DFT results

Crystal, Symmetry, Functional, Remark, Formation enthalpy [eV per atom]
tetragonal AsScSr, #129, PBEsol, -, -0.9
monoclinic C3Si2, #12, WC, doubtful: it includes the strain energy of another functional's geometry, 0.6
triclinic Al2AsGaInPSb2, #1, LDA, doubtful: it includes the strain energy of another functional's geometry, -0.2
tetragonal Ca3EuZn2, #99, PBEsol, -, -0.2
orthorhombic Ca2Cl2SiSr, #71, rVV10, -, -1.5
monoclinic AlAuGa2Sb4, #12, SCAN+rVV10, -, 0.0
hexagonal MgNY2, #194, LDA, doubtful: it includes the strain energy of another functional's geometry, -1.0
YAg2GaSi, Cmcm, LDA, doubtful: it includes the strain energy of another functional's geometry, -0.5
triclinic ClCsHORb, #1, r2SCAN+D3(BJ), -, -1.8
orthorhombic As4La2Ni3Pd, #21, PET-OMat-S (machine-learned potential), -, -0.8
PtPdAgSb, F-43m, AM05, -, -0.2
SrCaSn2Te4, P2/m, PET-OMat-S (machine-learned potential), -, -1.0
rhombohedral InO2Ta, #166, vdW-DF-C09, -, -1.9
orthorhombic AlHg3Zn2, #65, LDA, doubtful: it includes the strain energy of another functional's geometry, 0.1
rhombohedral AuIrSe2, #166, vdW-DF3-opt1, doubtful: it includes the strain energy of another functional's geometry, -0.2
monoclinic Br3IO2Sr4, #8, r2SCAN+D3(BJ), doubtful: it includes the strain energy of another functional's geometry, -2.8